{"formula": "PbCaTi2O6", "sg": "I-42m", "xc": "TPSS", "remark": "doubtful", "m_h* (harmonic average over directions) [m_0]": 1.093}